- interstitial H at the Σ3 (112)[1-10] symmetric tilt grain boundary in diamond-cubic Si, most stable site, charge -1, one solute atom per 1.45 nm²: r²SCAN (remark: no finite-size charge correction) nearest Si neighbor distance of the H solute 1.53 angstrom, H solute charge from Bader analysis -0.69 e, site volume of the H solute from Voronoi tessellation 22.0 Å³